First-principles data

At the r2SCAN+U+V level, NaCuNiF6 (#7) (element: Cu) shows an average U value from linear response theory with r²SCAN of 5.61 eV and an average intersite interaction V with the ligands from r2SCAN linear-response theory of 0.85 eV.
According to r2SCAN+U+V, MnTcF6 (P2/c) (element: Mn) has an average U value from linear response theory with r²SCAN of 6.15 eV and an average intersite interaction V with the ligands from r2SCAN linear-response theory of 1.41 eV.